Li2HgSiSe4 (P-42m) (carriers: holes, per-atom: 0.05) was studied in DFT-r2SCAN, where its r2SCAN superconducting transition temperature at a doping of 0.05 holes per atom equals 1.4 K, its r2SCAN superconducting transition temperature from anisotropic theory with 0.05 holes per atom equals 1.6 K, its e-ph coupling parameter for 0.05 doped holes per atom using the r²SCAN functional equals 0.53 and its r2SCAN logarithmically averaged phonon energy ħω_log at a doping of 0.05 holes per atom equals 10.0 meV.

Within DFT-r2SCAN, chalcopyrite BeCN2 (carriers: holes, per-atom: 0.05) is found to have a r2SCAN superconducting transition temperature at a doping of 0.05 holes per atom of 25.8 K, a r2SCAN superconducting transition temperature from anisotropic theory with 0.05 holes per atom of 28.8 K, an e-ph coupling parameter for 0.05 doped holes per atom using the r²SCAN functional of 0.63 and a r2SCAN logarithmically averaged phonon energy ħω_log at a doping of 0.05 holes per atom of 86.1 meV.

ordered Cd0.5Zn0.5As2 (Pc, #7) (carriers: holes, per-atom: 0.05) was studied in DFT-r2SCAN, where its r2SCAN superconducting transition temperature at a doping of 0.05 holes per atom equals 6.6 K, its r2SCAN superconducting transition temperature from anisotropic theory with 0.05 holes per atom equals 7.3 K, its e-ph coupling parameter for 0.05 doped holes per atom using the r²SCAN functional equals 0.84 and its r2SCAN logarithmically averaged phonon energy ħω_log at a doping of 0.05 holes per atom equals 11.7 meV.

germanium diarsenide (GeAs2) (Pmc21, #26) (carriers: holes, per-atom: 0.05) was studied in DFT-r2SCAN, where its r2SCAN superconducting transition temperature at a doping of 0.05 holes per atom equals 0.0 K, its r2SCAN superconducting transition temperature from anisotropic theory with 0.05 holes per atom equals 0.0 K, its e-ph coupling parameter for 0.05 doped holes per atom using the r²SCAN functional equals 0.27 and its r2SCAN logarithmically averaged phonon energy ħω_log at a doping of 0.05 holes per atom equals 8.7 meV.

w-boron nitride (carriers: holes, per-atom: 0.05) was studied in DFT-r2SCAN, where its r2SCAN superconducting transition temperature at a doping of 0.05 holes per atom equals 1.7 K, its r2SCAN superconducting transition temperature from anisotropic theory with 0.05 holes per atom equals 1.7 K, its e-ph coupling parameter for 0.05 doped holes per atom using the r²SCAN functional equals 0.35 and its r2SCAN logarithmically averaged phonon energy ħω_log at a doping of 0.05 holes per atom equals 97.3 meV.

Within DFT-r2SCAN, TlAgBi2SnSe2S3 (R3m, #160) (carriers: holes, per-atom: 0.05) is found to have a r2SCAN superconducting transition temperature at a doping of 0.05 holes per atom of 33.4 K, a r2SCAN superconducting transition temperature from anisotropic theory with 0.05 holes per atom of 28.1 K, an e-ph coupling parameter for 0.05 doped holes per atom using the r²SCAN functional of 7.86 and a r2SCAN logarithmically averaged phonon energy ħω_log at a doping of 0.05 holes per atom of 5.5 meV.

Within DFT-r2SCAN, PbBiCuSnSe4 (R3m, #160) (carriers: holes, per-atom: 0.05) is found to have a r2SCAN superconducting transition temperature at a doping of 0.05 holes per atom of 0.1 K, a r2SCAN superconducting transition temperature from anisotropic theory with 0.05 holes per atom of 0.2 K, an e-ph coupling parameter for 0.05 doped holes per atom using the r²SCAN functional of 0.35 and a r2SCAN logarithmically averaged phonon energy ħω_log at a doping of 0.05 holes per atom of 8.6 meV.

YCuSnSe3 (R3m, #160) (carriers: holes, per-atom: 0.05) was studied in DFT-r2SCAN, where its r2SCAN superconducting transition temperature at a doping of 0.05 holes per atom equals 0.0 K, its r2SCAN superconducting transition temperature from anisotropic theory with 0.05 holes per atom equals 0.0 K, its e-ph coupling parameter for 0.05 doped holes per atom using the r²SCAN functional equals 0.18 and its r2SCAN logarithmically averaged phonon energy ħω_log at a doping of 0.05 holes per atom equals 10.8 meV.

Within DFT-r2SCAN, GeAs2Te4 (C2/m, #12) (carriers: holes, per-atom: 0.05) is found to have a r2SCAN superconducting transition temperature at a doping of 0.05 holes per atom of 1.2 K, a r2SCAN superconducting transition temperature from anisotropic theory with 0.05 holes per atom of 1.4 K, an e-ph coupling parameter for 0.05 doped holes per atom using the r²SCAN functional of 0.51 and a r2SCAN logarithmically averaged phonon energy ħω_log at a doping of 0.05 holes per atom of 9.1 meV.

Sr5In2Se6 (R-3m, #166) (carriers: holes, per-atom: 0.05) was studied in DFT-r2SCAN, where its r2SCAN superconducting transition temperature at a doping of 0.05 holes per atom equals 1.2 K, its r2SCAN superconducting transition temperature from anisotropic theory with 0.05 holes per atom equals 1.2 K, its e-ph coupling parameter for 0.05 doped holes per atom using the r²SCAN functional equals 0.51 and its r2SCAN logarithmically averaged phonon energy ħω_log at a doping of 0.05 holes per atom equals 8.2 meV.

silicon carbide (SiC) (P-3m1, #164) (carriers: holes, per-atom: 0.05) was studied in DFT-r2SCAN, where its r2SCAN superconducting transition temperature at a doping of 0.05 holes per atom equals 1.4 K, its r2SCAN superconducting transition temperature from anisotropic theory with 0.05 holes per atom equals 1.5 K, its e-ph coupling parameter for 0.05 doped holes per atom using the r²SCAN functional equals 0.36 and its r2SCAN logarithmically averaged phonon energy ħω_log at a doping of 0.05 holes per atom equals 57.7 meV. Experiment gives SiC (3C, F-43m) a superconducting temperature of 1.4 K (heavily boron-doped bulk, effective B concentration above 1e21 cm-3, approximate).